First-principles data

When Ta2N (tantalum heminitride) (P-3m1) is calculated with DFT (r2SCAN), the shear modulus is 119 GPa and the Young's modulus is 314 GPa. In the lab, Ta2N (P63/mmc) shows a Young's modulus of 350 GPa (as-sputtered, less dense than annealed film, on sapphire, nanoindentation).

When Sr6BiO8 (Fm-3m) is calculated with DFT (r2SCAN), the shear modulus is 51 GPa and the Young's modulus is 128 GPa.